DFT results

CdZrCSe (P3m1) | SevenNet-l3i5 (machine-learned potential) | lowest Γ-point phonon frequency excluding acoustic modes (imaginary reported as negative) 69.30 cm⁻¹
ordered Zr0.5Ti0.5Se2, sheet | GFN1-xTB (tight binding) | lowest Γ-point phonon frequency excluding acoustic modes (imaginary reported as negative) 29.85 cm⁻¹
Cu3Ga (Pm-3m), on the lattice of Ni3Ga | DFT (PBEsol) | lowest Γ-point phonon frequency excluding acoustic modes (imaginary reported as negative) 191.2 cm⁻¹
MoTe2, sheet | DFT (PBEsol) | lowest Γ-point phonon frequency excluding acoustic modes (imaginary reported as negative) 118.3 cm⁻¹
WMo6 (Fmmm) | PET-MAD-S 1.6 (machine-learned potential) | lowest Γ-point phonon frequency excluding acoustic modes (imaginary reported as negative) 57.86 cm⁻¹
CsBe2BO3F2 (R32) | DFT (PBEsol) | lowest Γ-point phonon frequency excluding acoustic modes (imaginary reported as negative) 68.20 cm⁻¹ | average high-frequency dielectric constant 2.341 | long-wavelength index of refraction (isotropic average) 1.530 | double refraction (n_e − n_o) -0.067 [expt.: size of the birefringence 0.0614 (single crystal, at 546 nm)]
ordered Ge0.25Si0.75O2 (Cmmm) | DFT (PBEsol) | lowest Γ-point phonon frequency excluding acoustic modes (imaginary reported as negative) 200.4 cm⁻¹ | average high-frequency dielectric constant 3.670
Ba2TiNbO6 (P4/mmm) | DFT (PBEsol) | lowest Γ-point phonon frequency excluding acoustic modes (imaginary reported as negative) 98.20 cm⁻¹
Hf3SnO8 (P-43m) | DFT (PBEsol) | lowest Γ-point phonon frequency excluding acoustic modes (imaginary reported as negative) 113.1 cm⁻¹ | average high-frequency dielectric constant 5.205 | long-wavelength index of refraction (isotropic average) 2.281 | double refraction (n_e − n_o) 0.000
Sc2TiAlO6 (P4/mmm) | SevenNet-l3i5 (machine-learned potential) | lowest Γ-point phonon frequency excluding acoustic modes (imaginary reported as negative) -343.5 cm⁻¹
ScBN2 (P3m1) | DFT (PBEsol) | lowest Γ-point phonon frequency excluding acoustic modes (imaginary reported as negative) -118.9 cm⁻¹ | average high-frequency dielectric constant 6.976 | long-wavelength index of refraction (isotropic average) 2.641 | double refraction (n_e − n_o) -0.131
SnS2 (Ibam) | r²SCAN+D3(BJ) | lowest Γ-point phonon frequency excluding acoustic modes (imaginary reported as negative) 63.51 cm⁻¹
In6AlP3Sb4 (R3m), at 1.5 GPa | DFT (PBEsol) | lowest Γ-point phonon frequency excluding acoustic modes (imaginary reported as negative) 20.90 cm⁻¹
CoAl2O4 (Fd-3m), +2.4% biaxial strain in the (001) plane | DFT (PBEsol) | lowest Γ-point phonon frequency excluding acoustic modes (imaginary reported as negative) 177.8 cm⁻¹
Hg2Sn (Fm-3m) | DFT-LDA | lowest Γ-point phonon frequency excluding acoustic modes (imaginary reported as negative) 63.90 cm⁻¹
IrCuAl2 (P4/mmm), at 2 GPa | PET-MAD-S 1.6 (machine-learned potential) | lowest Γ-point phonon frequency excluding acoustic modes (imaginary reported as negative) 122.2 cm⁻¹
Y2ScGaN4 (P4mm), on the lattice of Y2ScInN4 | r2SCAN meta-GGA | lowest Γ-point phonon frequency excluding acoustic modes (imaginary reported as negative) -242.0 cm⁻¹
Hg5ZnSSe5 (Pm) | PET-OMat-S (machine-learned potential) | lowest Γ-point phonon frequency excluding acoustic modes (imaginary reported as negative) 18.41 cm⁻¹
rhombohedral LiNbO3 (R3c) | DFT (PBE) | lowest Γ-point phonon frequency excluding acoustic modes (imaginary reported as negative) 136.3 cm⁻¹
ordered CdS0.5Te0.5 (P3m1), +1.5% biaxial strain in the (0001) plane | Stillinger-Weber (force field) | lowest Γ-point phonon frequency excluding acoustic modes (imaginary reported as negative) 71.76 cm⁻¹
KYZr2O6 (Amm2) | SevenNet-0 (machine-learned potential) | lowest Γ-point phonon frequency excluding acoustic modes (imaginary reported as negative) -66.39 cm⁻¹
Cs5SrCaP3 (I-4m2) | PET-OMat-S+D3(BJ) (machine-learned potential) | lowest Γ-point phonon frequency excluding acoustic modes (imaginary reported as negative) 35.13 cm⁻¹
C (R-3m), -0.8% biaxial strain in the (0001) plane | DFT-LDA | lowest Γ-point phonon frequency excluding acoustic modes (imaginary reported as negative) 30.59 cm⁻¹
Cs2AgAlCl6 (Fm-3m) | r2SCAN meta-GGA | lowest Γ-point phonon frequency excluding acoustic modes (imaginary reported as negative) 56.42 cm⁻¹
Ag2TaNbO6 (R-3) | DFT (PBE) | lowest Γ-point phonon frequency excluding acoustic modes (imaginary reported as negative) -139.9 cm⁻¹
ordered ZnS0.5Se0.5 (P3m1) | PET-MAD-S 1.6 (machine-learned potential) | lowest Γ-point phonon frequency excluding acoustic modes (imaginary reported as negative) 62.24 cm⁻¹
tetragonal PbO | r²SCAN+rVV10 | lowest Γ-point phonon frequency excluding acoustic modes (imaginary reported as negative) 86.14 cm⁻¹
InLiO (P4/mmm), at 7.5 GPa | PET-MAD-S 1.6 (machine-learned potential) | lowest Γ-point phonon frequency excluding acoustic modes (imaginary reported as negative) 142.7 cm⁻¹
InN (F-43m), +3% biaxial strain in the (111) plane | GFN1-xTB (tight binding) | lowest Γ-point phonon frequency excluding acoustic modes (imaginary reported as negative) 403.3 cm⁻¹
Na2MgSe2 (Ibam), +2.4% uniaxial strain along [001] | DFT (PBEsol) | lowest Γ-point phonon frequency excluding acoustic modes (imaginary reported as negative) -37.31 cm⁻¹ | average high-frequency dielectric constant 4.403 | long-wavelength index of refraction (isotropic average) 2.098
Li2HfMoO6 (R-3) | SevenNet-l3i5 (machine-learned potential) | lowest Γ-point phonon frequency excluding acoustic modes (imaginary reported as negative) 109.6 cm⁻¹
ReO3 (P6322), -3% biaxial strain in the (0001) plane | MACE-MPA-0 (machine-learned potential) | lowest Γ-point phonon frequency excluding acoustic modes (imaginary reported as negative) 183.5 cm⁻¹